Simulation summary

At the GFN1-xTB (tight binding) level, Ge3 Si5 in Pmm2, orthorhombic ((001) in-plane biaxial strain of +4.5%) (remark: doubtful: so small a gap may close between the k-points) shows a calculated band gap of 0.0 eV.